Task: estimate the AM05 result for GaZnScO4 (space group R3m, No. 160) (cell parameters taken from ScZnInO4).
Answer: m_h* (harmonic average over directions) 0.678 m₀

Task: estimate the LDA result for a 2D sheet of CdF2 (remark: doubtful).
Answer: m_h* (harmonic average over directions) 1.740 m₀